Formula	Symmetry	System	Method	Result
Ti2AlN	No. 194	aluminum-site platinum, doped with 25% platinum	LDA	density of states within about 0.4 eV of the Fermi energy 0.509 states/eV per atom
CsH2SI	No. 11	iodine-site selenium, 1 out of 6	MS0	M_tot per cell 0.999 μB; largest local spin magnetic moment μ_spin 0.518 μB